Calculated properties

Measurements on Ga2Se3 (phase not stated) find an electronic permittivity of 8.9. With r2SCAN, we obtain for β-Ga2Se3 an ion-clamped dielectric constant (r²SCAN) of 6.94.
With r2SCAN, we obtain for hexagonal ScGaO3 (P6_3cm) an ion-clamped dielectric constant (r²SCAN) of 4.17.
Calculations on monoclinic Sb2AsS2 (C2/m) with r2SCAN yield an ion-clamped dielectric constant (r²SCAN) of 18.18.
With r2SCAN, we obtain for tetragonal BaZnPF (P4/nmm) an ion-clamped dielectric constant (r²SCAN) of 6.41.
Calculations on trigonal Li2ZrN2 (P-3m1) with r2SCAN yield an ion-clamped dielectric constant (r²SCAN) of 6.81.
With r2SCAN, we obtain for orthorhombic Na3BeAlSi2O8 (P2_12_12) an ion-clamped dielectric constant (r²SCAN) of 2.39.
Calculations on orthorhombic Ti3SnO8 (Cmmm) with r2SCAN yield an ion-clamped dielectric constant (r²SCAN) of 6.09.
Calculations on orthorhombic Y2TiO5 (Pnma) with r2SCAN yield an ion-clamped dielectric constant (r²SCAN) of 5.25.